Computed values

## Cu4Ag5 in I4/mmm, #139
SevenNet-0 (machine-learned potential) results
shear modulus (Hill average): 24.68 GPa
Young's modulus (Hill average): 68.53 GPa
elastic constant C11: 140.1 GPa
elastic constant C12: 72.13 GPa
elastic constant C13: 93.15 GPa
elastic constant C33: 125.7 GPa

## TiMo5NiPt in Pmm2, #25
EAM (force field) results
shear modulus (Hill average): 86.94 GPa
Young's modulus (Hill average): 229.0 GPa
Poisson's ratio (Hill average): 0.317
longitudinal speed of sound in a polycrystal: 5.614 km/s
transverse speed of sound in a polycrystal: 2.907 km/s
elastic Debye temperature: 386.4 K

## Ag2CaBr4 in C2/m, #12
GGA-PBEsol results
shear modulus (Hill average): 6.43 GPa
Young's modulus (Hill average): 17.59 GPa
Poisson's ratio (Hill average): 0.367
longitudinal speed of sound in a polycrystal: 2.543 km/s
transverse speed of sound in a polycrystal: 1.166 km/s

## TiCo6Al6 in Immm, #71
EAM (force field) results
shear modulus (Hill average): 25.18 GPa
Young's modulus (Hill average): 68.27 GPa
Poisson's ratio (Hill average): 0.356
longitudinal speed of sound in a polycrystal: 4.778 km/s
transverse speed of sound in a polycrystal: 2.261 km/s
elastic Debye temperature: 309.9 K

## PdTe2 in Pa-3
GGA-PBEsol results
shear modulus (Hill average): 28.27 GPa
Young's modulus (Hill average): 76.96 GPa
elastic constant C11: 131.4 GPa
elastic constant C12: 73.03 GPa
elastic constant C44: 27.68 GPa
Poisson's ratio (Hill average): 0.361

## RhPt5Al4 in P4/mmm, #123
MACE-MPA-0 (machine-learned potential) results
shear modulus (Hill average): 63.61 GPa
Young's modulus (Hill average): 173.6 GPa
elastic constant C11: 291.6 GPa
elastic constant C12: 157.9 GPa
elastic constant C13: 186.7 GPa
elastic constant C33: 280.4 GPa

## IrCu5 in Cmmm
SevenNet-0 (machine-learned potential) results
shear modulus (Hill average): 44.64 GPa
Young's modulus (Hill average): 122.4 GPa
Poisson's ratio (Hill average): 0.371
longitudinal speed of sound in a polycrystal: 4.353 km/s
transverse speed of sound in a polycrystal: 1.971 km/s
elastic Debye temperature: 286.8 K

## IrCr2BiO8 in Cmmm
MACE-MPA-0 (machine-learned potential) results
shear modulus (Hill average): 88.00 GPa
Young's modulus (Hill average): 227.8 GPa
Poisson's ratio (Hill average): 0.294
longitudinal speed of sound in a polycrystal: 6.327 km/s
transverse speed of sound in a polycrystal: 3.416 km/s
elastic Debye temperature: 501.2 K

## LiVPtZn in F-43m, #216, on the lattice of LiNbPtZn
r²SCAN results
shear modulus (Hill average): 54.10 GPa
Young's modulus (Hill average): 137.8 GPa
elastic constant C11: 137.5 GPa
elastic constant C12: 83.18 GPa
elastic constant C44: 85.62 GPa

## Ni4Zn5 in I4/mmm
PET-OMat-S (machine-learned potential) results
shear modulus (Hill average): 45.25 GPa
Young's modulus (Hill average): 121.7 GPa
elastic constant C11: 202.1 GPa
elastic constant C12: 70.04 GPa
elastic constant C13: 116.0 GPa
elastic constant C33: 168.6 GPa

## NaLiV2S4 in P-3m1, on the lattice of NaLiTa2S4
rVV10 results
shear modulus (Hill average): 41.39 GPa
Young's modulus (Hill average): 99.07 GPa
elastic constant C11: 130.8 GPa
elastic constant C12: 31.61 GPa
elastic constant C13: 15.23 GPa

## LaAuZnBi2 in P3m1, #156
PET-OMat-S (machine-learned potential) results
shear modulus (Hill average): 16.89 GPa
Young's modulus (Hill average): 44.57 GPa
elastic constant C11: 74.02 GPa
elastic constant C12: 31.99 GPa
elastic constant C13: 28.46 GPa
elastic constant C33: 51.15 GPa

## FeCo2Pt in P4/mmm, #123
MACE-MPA-0 (machine-learned potential) results
shear modulus (Hill average): 94.22 GPa
Young's modulus (Hill average): 244.6 GPa
elastic constant C11: 274.4 GPa
elastic constant C12: 161.4 GPa
elastic constant C13: 160.8 GPa
elastic constant C33: 304.1 GPa

## Sb2AlP2As in I4/mmm, #139
GGA-PBEsol results
shear modulus (Hill average): 52.83 GPa
Young's modulus (Hill average): 131.7 GPa
elastic constant C11: 155.6 GPa
elastic constant C12: 90.41 GPa
elastic constant C13: 16.85 GPa
elastic constant C33: 218.4 GPa

## Ca2Al2S5 in P-3m1, #164, on the lattice of Ca2Al2Se5
PET-MAD-S 1.6+D3(BJ) (machine-learned potential) results
shear modulus (Hill average): 13.56 GPa
Young's modulus (Hill average): 33.02 GPa
elastic constant C11: 68.80 GPa
elastic constant C12: 15.81 GPa
elastic constant C13: 0.67 GPa
elastic constant C33: 27.23 GPa

## Nb2MoPt in P4/mmm, #123
PET-MAD-S 1.6 (machine-learned potential) results
shear modulus (Hill average): 60.80 GPa
Young's modulus (Hill average): 164.4 GPa
elastic constant C11: 268.3 GPa
elastic constant C12: 140.3 GPa
elastic constant C13: 145.4 GPa
elastic constant C33: 272.0 GPa

## W2AlC in P6_3/mmc, #194
SevenNet-0 (machine-learned potential) results
shear modulus (Hill average): 45.80 GPa
Young's modulus (Hill average): 127.5 GPa
elastic constant C11: 257.9 GPa
elastic constant C12: 141.2 GPa
elastic constant C13: 173.1 GPa
elastic constant C33: 306.1 GPa

## CaCoFeGe2 in I-4m2
PET-OMat-S (machine-learned potential) results
shear modulus (Hill average): 53.40 GPa
Young's modulus (Hill average): 133.8 GPa
elastic constant C11: 174.6 GPa
elastic constant C12: 39.55 GPa
elastic constant C13: 64.20 GPa
elastic constant C33: 128.5 GPa

## K2PdH6 in Fm-3m, #225
PET-MAD-S 1.6 (machine-learned potential) results
shear modulus (Hill average): 12.14 GPa
Young's modulus (Hill average): 29.71 GPa
elastic constant C11: 34.29 GPa
elastic constant C12: 9.73 GPa
elastic constant C44: 12.05 GPa
Poisson's ratio (Hill average): 0.224

## Ru2Pt4CoCu in C222, #21
MACE-MPA-0 (machine-learned potential) results
shear modulus (Hill average): 105.3 GPa
Young's modulus (Hill average): 277.3 GPa
Poisson's ratio (Hill average): 0.316
longitudinal speed of sound in a polycrystal: 4.937 km/s
transverse speed of sound in a polycrystal: 2.558 km/s
elastic Debye temperature: 351.6 K

## AgAu2AsS4 in Pmn2_1, #31
MACE-MPA-0 (machine-learned potential) results
shear modulus (Hill average): 6.21 GPa
Young's modulus (Hill average): 16.57 GPa
Poisson's ratio (Hill average): 0.334
longitudinal speed of sound in a polycrystal: 2.034 km/s
transverse speed of sound in a polycrystal: 1.015 km/s
elastic Debye temperature: 117.1 K

## Hg2SiSe4 in I-42m, #121
SG4 results
shear modulus (Hill average): 13.26 GPa
Young's modulus (Hill average): 34.49 GPa
elastic constant C11: 41.24 GPa
elastic constant C12: 17.65 GPa
elastic constant C13: 25.53 GPa

## Sc5BiSe4 in Immm
PET-OMat-S (machine-learned potential) results
shear modulus (Hill average): 33.32 GPa
Young's modulus (Hill average): 86.73 GPa
Poisson's ratio (Hill average): 0.301
longitudinal speed of sound in a polycrystal: 4.549 km/s
transverse speed of sound in a polycrystal: 2.425 km/s
elastic Debye temperature: 288.0 K

## RuSb4 in C2221
LDA results
shear modulus (Hill average): 52.18 GPa
Young's modulus (Hill average): 132.5 GPa
Poisson's ratio (Hill average): 0.269
longitudinal speed of sound in a polycrystal: 4.551 km/s
transverse speed of sound in a polycrystal: 2.557 km/s